## boundary diffusion of Mg in fcc Cu along the Σ11 (113)[1-10] symmetric tilt boundary
PBEsol results
remark: the same calculation in r2SCAN missed its lab check
diffusion barrier of the Mg_CuV_Cu pair along [1-10]: 0.98 eV
diffusion barrier of the Mg_CuV_Cu pair along [33-2]: 1.34 eV

## Mg diffusion along the coincidence interface of Cu(111) with N-terminated TiN(111), matched at 4:3 surface cells, rotated by 30°, TiN strained by -2.4% and -2.4%
RPBE results
remark: the same calculation in r2SCAN missed its lab check; an idealized interface
diffusion barrier of the Mg_CuV_Cu pair along [-101]: 0.82 eV
diffusion barrier of the Mg_CuV_Cu pair along [1-21]: 0.82 eV